{"formula": "ordered Zn0.5Hg0.5Se0.25Te0.75", "sg": "#156", "xc": "MACE-MPA-0 (machine-learned potential)", "E_form [eV atom⁻¹]": -0.34}
{"formula": "WMo2S6", "case": "nanosheet", "xc": "PBEsol+DMFT", "max. long-lived d moment (PM state) [μB]": 0.000, "largest instantaneous d-shell magnetic moment [μB]": 1.719}
{"formula": "Cu2CaGeTe4", "sg": "#121", "xc": "HSE", "calculated lowest direct band-gap energy E_dir [eV]": 1.536}
{"formula": "MoCr4Al", "sg": "#216", "xc": "HSE", "calculated bandgap energy [eV]": 0.00}
{"formula": "Hf4Mn", "sg": "#72", "case": "biaxial ε∥ = +1%, (001) plane", "xc": "GGA-PBEsol", "cell volume per atom [A^3/atom]": 19.7}
{"formula": "ordered SrSe0.25Te0.75", "sg": "#65", "case": "uniaxial strain ∥ [100]: +2.4%, transverse dimensions constant", "xc": "MVS", "harmonic average of the effective mass of holes over crystal directions [m0]": 0.472}
{"formula": "Au7Cu", "sg": "#139", "xc": "GGA-PBEsol", "elastic modulus C44 [GPa]": 39.73, "Poisson's ratio from the Hill-averaged bulk and shear moduli": 0.425, "longitudinal sound velocity vl (polycrystalline) [km/s]": 3.396, "polycrystalline transverse sound velocity [km/s]": 1.226, "Debye temperature ΘD from the average sound velocity [K]": 163.3}
{"formula": "HfZrTi2Se8", "case": "sheet, +0.5% uniaxial strain in its plane, at right angles to a shortest lattice vector", "xc": "MS2", "calculated bandgap energy [eV]": 0.21}
{"formula": "Ag2CdSiS3Te", "sg": "Cm", "xc": "PET-OMat-S (machine-learned potential)", "cell volume per atom [A^3/atom]": 24.8}
{"formula": "Fe2Co7", "sg": "P-31m", "xc": "EAM (force field)", "Hill-averaged shear modulus GH [GPa]": 52.18, "VRH Young's modulus [GPa]": 141.6, "elastic modulus C11 [GPa]": 272.4, "elastic modulus C12 [GPa]": 126.2, "elastic modulus C13 [GPa]": 97.33, "elastic modulus C33 [GPa]": 297.5}
{"formula": "IrCo4Al5", "sg": "#123", "xc": "vdW-DF3-opt1", "N(E) within ~0.2 eV of EF [states/eV per atom]": 0.449}
{"formula": "TaIrCuIn", "sg": "#216", "xc": "WC", "remark": "doubtful: the gap is so narrow that the bands may be inverted", "me* [m0]": 1.18}
{"formula": "W3VMn8", "sg": "#156", "case": "biaxial ε∥ = +1.2%, (0001) plane", "xc": "GGA-PBEsol", "cell volume per atom [A^3/atom]": 12.0}
{"formula": "Zr2MnZn", "sg": "#123", "case": "2.5 GPa", "xc": "GGA-PBEsol", "cell volume per atom [A^3/atom]": 16.3}
{"formula": "Hf2FeAl", "sg": "P4/mmm", "xc": "GGA-PBEsol", "wavenumber of the lowest-lying optical phonon at the Brillouin zone centre (negative if imaginary) [cm^-1]": 84.41}
{"formula": "AuGaSnSe4", "sg": "#82", "xc": "GW (G0W0@HSE06)", "calculated bandgap energy [eV]": 1.58}
{"formula": "Au3PSSe3", "sg": "#8", "xc": "PET-OMAD-S (machine-learned potential)", "remark": "without LO-TO splitting", "highest-frequency Γ mode without LO–TO splitting [cm^-1]": 476}
{"formula": "SrAl2HfO6", "sg": "#187", "xc": "rMS-RPBEl", "N(E) within ~0.2 eV of EF [states/eV per atom]": 0.120}
{"formula": "NaPbMnH6", "sg": "#216", "xc": "GGA-PBEsol", "cell volume per atom [A^3/atom]": 10.2}
{"formula": "C24H12Br6", "sg": "#2", "xc": "DD-RSH-CAM", "calculated bandgap energy [eV]": 2.72}
{"formula": "Hf2VS4Te2", "sg": "#156", "xc": "r2SCAN+D3(BJ)", "E_form [eV atom⁻¹]": -1.34}
{"formula": "ordered BeZnS0.5Te1.5", "sg": "#25", "case": "0.5 GPa", "xc": "HSE", "longest Te bond length in the first coordination shell [angstrom]": 2.602, "relative volume change [%]": -1.019}
{"formula": "ordered In0.75Al0.25As0.5Sb0.5", "sg": "#115", "case": "uniaxial strain ε = +3.6% along [100]", "xc": "r²SCAN", "cell volume per atom [A^3/atom]": 30.5}
{"formula": "La2OsRhSi4", "sg": "#38", "xc": "GGA-PBEsol", "cell volume per atom [A^3/atom]": 18.7}
{"formula": "WPt2S4Te2", "sg": "#12", "xc": "PET-OMat-S (machine-learned potential)", "cell volume per atom [A^3/atom]": 24.1}
{"formula": "VSn3Se8", "sg": "#164", "xc": "PBEsol+SOC", "net magnetic moment μ [μB per atom]": 0.11}
{"formula": "BaAg2SiO3Se", "sg": "#35", "case": "biaxial ε∥ = +1%, (100) plane", "xc": "revPBE0", "calculated bandgap energy [eV]": 2.02}
{"formula": "Pt2In", "sg": "#194", "case": "biaxial ε∥ = +1%, (0001) plane", "xc": "r²SCAN", "unit cell dimension a [angstrom]": 4.593, "cell parameter along the c axis [angstrom]": 5.628, "theoretical density [g cm⁻³]": 16.31, "average nearest-neighbour interatomic distance [angstrom]": 2.706, "shortest Pt–X distance (X in the first shell) [angstrom]": 2.652, "longest Pt bond length in the first coordination shell [angstrom]": 3.002}
{"formula": "CuAlTiSe4", "sg": "#82", "xc": "SevenNet-l3i5+D3(BJ) (machine-learned potential)", "elastic modulus C44 [GPa]": 24.90, "Poisson's ratio from the Hill-averaged bulk and shear moduli": 0.334, "longitudinal sound velocity vl (polycrystalline) [km/s]": 3.747, "polycrystalline transverse sound velocity [km/s]": 1.871, "Debye temperature ΘD from the average sound velocity [K]": 219.6}
{"formula": "AlTa4W5", "sg": "#123", "xc": "GGA-PBEsol", "E_form [eV atom⁻¹]": -0.03}
{"formula": "RuCo5Cu2", "sg": "#187", "case": "shear strain of +2.25% between the [11-20] and [0001] directions", "xc": "r²SCAN", "N(E) within ~0.2 eV of EF [states/eV per atom]": 0.848, "degree of spin polarisation around EF [%]": -52.03, "largest atomic spin magnetic moment [μB]": 1.856}
{"formula": "Li2BaSiO4 (barium lithium orthosilicate)", "sg": "#121", "xc": "MACE-MPA-0 (machine-learned potential)", "elastic modulus C44 [GPa]": 32.59, "Poisson's ratio from the Hill-averaged bulk and shear moduli": 0.295, "longitudinal sound velocity vl (polycrystalline) [km/s]": 5.766, "polycrystalline transverse sound velocity [km/s]": 3.108, "Debye temperature ΘD from the average sound velocity [K]": 441.6}